{"compound": "CdZnO2", "space_group": "I41/amd", "method": "MACE-MPA-0 (machine-learned potential)", "volume [Å³ per atom]": 12.0}